Task: estimate the DFT-r2SCAN result for cristobalite-type GeO2 (P41212).
Answer: CBM effective mass 0.44 m0

Task: estimate the rev-vdW-DF2 result for TlH2N (P21/m) (under biaxial strain of +1.5% in the (001) plane) (remark: doubtful: a label or description may not fit the structure that was computed).
Answer: CBM effective mass 0.35 m0

Task: estimate the TASK result for CdZnGeSe4 (I-4).
Answer: CBM effective mass 0.24 m0

Q: What does DFT-PBEsol give for In3Al2P3As2 (R3m) (at 4 gigapascals)?
A: The CBM effective mass is 0.36 m0.